Computed values

crystal	space group	system	functional	remark	energy barrier to diffusion parallel to the (010) plane uncorrected for zero-point vibrations [eV]	energy barrier to diffusion parallel to the (010) plane with zero-point vibrational energy from r2SCAN [eV]
orthorhombic TiSi2 (titanium silicide)	#63	interstitial boron diffusion, on the way B takes a site of Si and pushes that atom out	r²SCAN+rVV10 on rescaled r²SCAN geometries	not checked against measurements; one hop wasn't confirmed by a DFT saddle, so a barrier may be higher; reaching this path from the most stable site may cost more	1.50	1.46